First-principles data

According to DFT (LDA), In2SnS (space group R-3m) has a calculated band gap of 0.0 eV.
At the DFT-HSE06 level, TaFeIr2 (space group I-4m2) (remark: not the ground state) shows an average volume per atom of 15 Å³/atom.